First-principles data

Within DFT-r2SCAN, rhombohedral La₂RhZn₁₆ in R3m is found to have an interband contribution to ε2 at 0.5 eV of 130, an interband contribution to ε2 at 0.75 eV of 73, an interband contribution to ε2 at 1 eV of 51, an interband contribution to ε2 at 1.25 eV of 37, an interband contribution to ε2 at 1.5 eV of 31 and an interband contribution to ε2 at 2 eV of 25.

hexagonal BaPtZn in P6₃/mmc was studied in DFT-r2SCAN, where its interband contribution to ε2 at 3 eV equals 11 and its interband contribution to ε2 at 5 eV equals 3.1.

HfZr3Sb4 in P3m1 was studied in DFT-r2SCAN, where its interband contribution to ε2 at 3 eV equals 13 and its interband contribution to ε2 at 5 eV equals 10.

Within DFT-r2SCAN, MgZn4Ga in F-43m is found to have an interband contribution to ε2 at 0.5 eV of 133, an interband contribution to ε2 at 0.75 eV of 160, an interband contribution to ε2 at 1 eV of 96, an interband contribution to ε2 at 1.25 eV of 67, an interband contribution to ε2 at 1.5 eV of 45 and an interband contribution to ε2 at 2 eV of 19.

Within DFT-r2SCAN, orthorhombic Ag₅F in Cmmm is found to have an interband contribution to ε2 at 3 eV of 5.1 and an interband contribution to ε2 at 5 eV of 3.8.

Within DFT-r2SCAN, tetragonal ScPtAu₂ in P4mm is found to have an interband contribution to ε2 at 3 eV of 18 and an interband contribution to ε2 at 5 eV of 10.

Within DFT-r2SCAN, tetragonal NiPd₄AlAs in P4/mmm is found to have an interband contribution to ε2 at 3 eV of 11 and an interband contribution to ε2 at 5 eV of 5.8.

Within r2SCAN+rVV10, monoclinic La₂RhTe in P2₁/m is found to have an interband contribution to ε2 at 3 eV of 14 and an interband contribution to ε2 at 5 eV of 10.

Within DFT-r2SCAN, tetragonal Ca₂GaSn₄ in I4/mmm is found to have an interband contribution to ε2 at 0.5 eV of 104, an interband contribution to ε2 at 0.75 eV of 69, an interband contribution to ε2 at 1 eV of 46, an interband contribution to ε2 at 1.25 eV of 36, an interband contribution to ε2 at 1.5 eV of 30 and an interband contribution to ε2 at 2 eV of 14.

tetragonal Sn₃Sb in P4/mmm was studied in r2SCAN+rVV10, where its interband contribution to ε2 at 3 eV equals 3.9 and its interband contribution to ε2 at 5 eV equals 3.7.

tetragonal TaNi₄P₂ in P4₂/mnm was studied in DFT-r2SCAN, where its interband contribution to ε2 at 0.5 eV equals 86, its interband contribution to ε2 at 0.75 eV equals 69, its interband contribution to ε2 at 1 eV equals 41, its interband contribution to ε2 at 1.25 eV equals 28, its interband contribution to ε2 at 1.5 eV equals 21 and its interband contribution to ε2 at 2 eV equals 16.

Within DFT-r2SCAN, tetragonal PdCuAl₂ in P4/mmm is found to have an interband contribution to ε2 at 0.5 eV of 26, an interband contribution to ε2 at 0.75 eV of 17, an interband contribution to ε2 at 1 eV of 8.5, an interband contribution to ε2 at 1.25 eV of 3.9, an interband contribution to ε2 at 1.5 eV of 5.4 and an interband contribution to ε2 at 2 eV of 19.

tetragonal Mg₃AgIn₂ in P4/mmm was studied in DFT-r2SCAN, where its interband contribution to ε2 at 3 eV equals 5.9 and its interband contribution to ε2 at 5 eV equals 1.1.

dhcp yttrium was studied in DFT-r2SCAN, where its interband contribution to ε2 at 0.5 eV equals 46, its interband contribution to ε2 at 0.75 eV equals 30, its interband contribution to ε2 at 1 eV equals 28, its interband contribution to ε2 at 1.25 eV equals 24, its interband contribution to ε2 at 1.5 eV equals 22 and its interband contribution to ε2 at 2 eV equals 16.

orthorhombic Sc₂Au₈Ga in Immm was studied in DFT-r2SCAN, where its interband contribution to ε2 at 0.5 eV equals 57, its interband contribution to ε2 at 0.75 eV equals 41, its interband contribution to ε2 at 1 eV equals 49, its interband contribution to ε2 at 1.25 eV equals 34, its interband contribution to ε2 at 1.5 eV equals 31 and its interband contribution to ε2 at 2 eV equals 20.

tetragonal TiCoRuZn in P4mm was studied in DFT-r2SCAN, where its interband contribution to ε2 at 3 eV equals 26 and its interband contribution to ε2 at 5 eV equals 10.

monoclinic MgCu₂Au₈ in C2/m was studied in DFT-r2SCAN, where its interband contribution to ε2 at 3 eV equals 7.3 and its interband contribution to ε2 at 5 eV equals 4.8.

Within DFT-r2SCAN, La3Ru2Sn2 in Immm is found to have an interband contribution to ε2 at 0.5 eV of 51, an interband contribution to ε2 at 0.75 eV of 37, an interband contribution to ε2 at 1 eV of 26, an interband contribution to ε2 at 1.25 eV of 25, an interband contribution to ε2 at 1.5 eV of 20 and an interband contribution to ε2 at 2 eV of 15.

trigonal La₃Al₄Si₆ in P-3m1 was studied in DFT-r2SCAN, where its interband contribution to ε2 at 0.5 eV equals 48, its interband contribution to ε2 at 0.75 eV equals 28, its interband contribution to ε2 at 1 eV equals 14, its interband contribution to ε2 at 1.25 eV equals 12, its interband contribution to ε2 at 1.5 eV equals 18 and its interband contribution to ε2 at 2 eV equals 14.

Within DFT-r2SCAN, rhombohedral RhPt₂Ge₄ in R-3m is found to have an interband contribution to ε2 at 3 eV of 15 and an interband contribution to ε2 at 5 eV of 8.6.

Within DFT-r2SCAN, V3SiC in Pnma is found to have an interband contribution to ε2 at 0.5 eV of 83, an interband contribution to ε2 at 0.75 eV of 45, an interband contribution to ε2 at 1 eV of 37, an interband contribution to ε2 at 1.25 eV of 33, an interband contribution to ε2 at 1.5 eV of 30 and an interband contribution to ε2 at 2 eV of 23.

hexagonal Ca₃In₃SnBi₂ in P-62m was studied in r2SCAN+rVV10, where its interband contribution to ε2 at 3 eV equals 14 and its interband contribution to ε2 at 5 eV equals 4.5.

orthorhombic MgPd₆Ga in Cmmm was studied in DFT-r2SCAN, where its interband contribution to ε2 at 3 eV equals 11 and its interband contribution to ε2 at 5 eV equals 5.8.

Within DFT-r2SCAN, La2Au5Al5 in Pmmm is found to have an interband contribution to ε2 at 0.5 eV of 48, an interband contribution to ε2 at 0.75 eV of 25, an interband contribution to ε2 at 1 eV of 30, an interband contribution to ε2 at 1.25 eV of 28, an interband contribution to ε2 at 1.5 eV of 24 and an interband contribution to ε2 at 2 eV of 22.